First-principles data

Sr2CaGa2P4 (space group P1); HSE06; energy of mixing from Sr3Ga2P4 and Ca3Ga2P4 in the C2/c structure 0.319 meV/atom